Calculated properties

crystal & case & method & remark & result \\
\hline
amorphous 3:1:1 indium-gallium-zinc oxide & O atom (bonded to 1 In and 2 Ga; 3.53 Å from the defect) at interstitial H (charge -1; as a hydroxyl; nearest metals Zn at 2.3 Å, Zn at 2.5 Å, In at 2.5 Å, In at 2.8 Å and Ga at 3.0 Å) & r²SCAN & not checked against measurements; a learned potential made the glass; metals trap two of the electrons, and in HSE06 such forms are almost never as stable as charge +1; includes a lasting rearrangement of the glass; without the cell's charged background, about 0.2 eV higher per unit of positive charge; with the core hole its sign may differ & initial-state contribution to the O 1s binding energy shift from the average over O atoms in the defect-free film 0.54 eV; initial-state O 1s core-level binding energy shift relative to the same atom in the defect-free structure 0.10 eV \\
a-InGaZnO$_{4}$ (cooling rate 270 K/ps) & O atom (bonded to 3 Ga; 3.06 Å from the defect) at an O vacancy holding one H (charge -1; as H on metal; the missing O was bonded to 2 In and 1 Ga; nearest metals Ga at 1.6 Å, In at 2.1 Å, In at 2.7 Å, Ga at 3.5 Å and Ga at 3.6 Å) & HSE06 on r²SCAN geometries & such values missed their lab check; a learned potential made the glass; it may ionize in a larger cell; metals trap two of the electrons, and in HSE06 such forms are almost never as stable as charge +1 & ¹⁷O quadrupolar coupling constant C_Q 7.10 MHz \\
the gas-phase dissociative ionization e⁻ + IrO2Cl → IrOCl⁺ + O + 2 e⁻ & - & CCSD(T)//ωB97X-D3(BJ) & not checked against measurements; some of this molecule's thresholds have a large triples correction & thermochemical threshold at 0 K 14.99 eV \\
gas-phase dissociative ionization e⁻ + La(tBu)Cl2 → LaCl2 + tBu⁺ + 2 e⁻ & - & ωB97M-V//ωB97X-D3(BJ) & not checked against measurements & thermochemical threshold at 0 K 9.20 eV \\